HSE06 (partly with r2SCAN force constants) + T-matrix and Boltzmann transport gives a Si_{In} center in IGZO in R3m (ordered host, 1×10²⁰ defects per cm³ in charge state +1, excluding free-carrier scattering) (remark: the same calculation in r2SCAN missed its lab check on dopants that give free carriers; the defect's scattering is probably a little low; the real, disordered material conducts heat much less well) a mean phonon-defect scattering rate from the force-constant change alone (0.5 THz) of 0.0046 ns⁻¹.
rev-vdW-DF2 gives bond scission HCOOH* → COOH* + H* on Mo(110) bearing 1.1 coadsorbed toluene per nm² (supercell area of 1.75 nm²) (remark: not checked against measurements) a reaction energy (each species adsorbed separately) of -0.49 eV.
rev-vdW-DF2 gives the band of the C-H stretch of CH3 bonded to N (the 2nd highest in wavenumber of 3 such; one mode per cell) at the reacting site after the step SiMe3* → SiMe2* + Me* (earlier: SiMe3(NMe2) dissociates at its bond to NMe2) on bare Ru(0001) (1.0 nm² cell) (remark: such values missed their lab check in r2SCAN+rVV10; the product may have lower forms) a harmonic wavenumber of 2772 cm-1.
DFT-PBEsol gives cobalt monoaluminide in Pm-3m (tensile axis ∥ [221], all other σ_ij = 0) a true tensile stress (at 1% tensile strain) of 3.28 GPa, a true tensile stress (at 2.5% tensile strain) of 7.84 GPa, a true tensile stress (at 5% tensile strain) of 14.3 GPa, a true tensile stress (at 7.5% tensile strain) of 19.5 GPa, a true tensile stress (at 10% tensile strain) of 23.5 GPa and a true tensile stress (at 12.5% tensile strain) of 26.5 GPa.
PW6B95-D3(BJ)//ωB97X-D3(BJ) predicts that the gas-phase protolysis GaF2I + HI → GaFI2 + HF has a reaction enthalpy at 298 K of -46.2 kJ/mol.
DFT-r2SCAN predicts that a Ga_{Mg} center in rock-salt magnesium monoxide (spin-polarized, total moment 1 μB at charge state 0 and 0 μB at charge state -1) (remark: one charge is never the lowest (negative U); such energies were too low in their lab check) has a vertical photoionization energy (electron release from charge -1) of 2.38 eV and a vertical emission energy if radiative (hole capture at charge -1) of 3.31 eV.
HSE06 on r2SCAN geometries predicts that an O atom (bonded to 2 Ga and 1 Zn; 3.30 Å from the defect) at an O vacancy holding one H (charge +1; as H on metal; the missing O was bonded to 2 Ga and 1 Zn; nearest metals Ga at 1.7 Å, Ga at 2.2 Å, Zn at 2.7 Å, Ga at 2.9 Å and Ga at 3.5 Å) in amorphous In-Ga-Zn oxide (In:Ga:Zn = 1:4:1) (remark: such values missed their lab check; a learned potential made the glass) has a quadrupole coupling C_Q of ¹⁷O of 3.34 MHz.
DFT-HSE06 gives the (Ba_{Hf}–S_{O}) defect complex in monoclinic hafnium(IV) oxide in P21/c (charge +1, spin 1/2, on the O site with 3 Hf at a mean 2.08 Å, about C1 symmetry, nucleus: O with 3 Hf at 2.04 to 2.13 Å, 2.46 Å from the atom with the most spin) (remark: this charge is never the stable one) an isotropic ¹⁷O hyperfine coupling a of -29.9 MHz, an axial ¹⁷O hyperfine coupling b (A∥ = a + 2b) of -15.6 MHz, a quadrupole coupling eQVzz/h of ¹⁷O of 1.22 MHz, a field-gradient asymmetry η of 0.57, a net spin on the atom (in its Voronoi cell) of 0.095 electrons and a net s spin on the atom (in its PAW sphere) of 0.004 electrons.
optB86b-vdW on r2SCAN geometries predicts that an Ir_{Al} center in intermetallic Ni2Al3 in P-3m1 (most stable of the symmetry-inequivalent sites) (remark: not checked against measurements) has a solution energy (against bulk Ir and bulk Al) of 1.29 eV.
DFT-r2SCAN predicts that the (As_{Si}–Zr_{Si}) defect complex in alpha-quartz silicon(IV) oxide in P3221 (spin-polarized, total moment 1 μB at charge state 0 and 0 μB at charge state -1) (remark: one charge is never the lowest (negative U); such values missed their lab check) has a relaxation energy (charge 0, from the geometry of charge -1) of 1.57 eV, a Huang Rhys factor (charge 0, from the geometry of charge -1) of 67, an effective phonon energy (charge 0, along the 0/-1 configuration coordinate) of 19 meV, a relaxation energy (charge -1, from the geometry of charge 0) of 1.97 eV, a Huang Rhys factor (charge -1, from the geometry of charge 0) of 77 and an effective phonon energy (charge -1, along the 0/-1 configuration coordinate) of 22 meV.
r2SCAN on HSE06 geometries predicts that the (Ti_{Zr}–V_{O}) defect complex in m-zirconium(IV) oxide (charge 0, spin 1, on the O site with 3 Zr at a mean 2.09 Å, about C1 symmetry, nucleus: Ti with 6 O at 2.04 to 2.28 Å, part of the defect and with the most spin) (remark: transition-metal guests' couplings missed their lab check; much of the isotropic part may be the PAW potential's error; the orbital term is left out, and may be large; in a test radical the isotropic part was over 25% off the all-electron value) has an isotropic ⁴⁷Ti hyperfine coupling a of -2.48 MHz.
r2SCAN ΔSCF on HSE06 geometries predicts that an O atom (bonded to 2 Ga at 1.84 to 1.93 Å and 1 In at 2.16 Å; 1.5 Å from the defect's centre; 6.6 Å into the amorphous InGa3Zn2O8 from the interface) at an O vacancy (charge +2; 6.5 Å into the amorphous InGa3Zn2O8 from the interface) in a stack of a-Al2O3 on a-InGa3Zn2O8 (remark: atoms' shifts narrowly missed their lab check; one small model of the interface; includes a wider rearrangement of the stack; atoms move off their sites) has a core-level O 1s binding-energy shift (relative to the same atom without the defect) of 0.51 eV.